Task: estimate the PET-OMat-S (machine-learned potential) result for ordered MgS₀.₆Se₀.₄ (R3m, No. 160) (remark: without LO-TO splitting).
Answer: ω_max(Γ) 388 1/cm